DFT results

LiTl2AgSe2 (space group Ibam); r2SCAN+rVV10; hole mass (along c) 0.33 m_e; hole mass (along b) 1.3 m_e; hole mass (along a) 1.5 m_e
CaFeO(AsO₄) (space group P2₁2₁2₁); r2SCAN+U; hole mass (along c) 5.5 m_e; hole mass (along a) 5.9 m_e; hole mass (along b) 9.3 m_e
AcSc(BO₃)₂ (space group R-3); DFT (r2SCAN); hole mass (in the ab plane) 3.7 m_e; hole mass (along c) 17 m_e
NaTi₂Cl₆ (space group C2/m); r2SCAN+U; hole mass (along b) 2.9 m_e; hole mass (along a) 7.1 m_e
NaTiSbO5 (space group C2/c); DFT (r2SCAN); hole mass (at 9° from c) 2.5 m_e; hole mass (at 9° from the normal to the bc plane) 12 m_e; hole mass (along b) 15 m_e
C10H12S3 (space group C2/m); r2SCAN+rVV10; hole mass (along b) 5.2 m_e; hole mass (at 7° from the normal to the bc plane) 5.5 m_e; hole mass (at 7° from c) 18 m_e
Na₄NiU₃N₈ (space group C2/m); DFT (r2SCAN); hole mass (along a) 2.5 m_e; hole mass (along b) 12 m_e
C24H28F10N2O6 (space group P-1); r2SCAN+rVV10; hole mass (along c) 6.8 m_e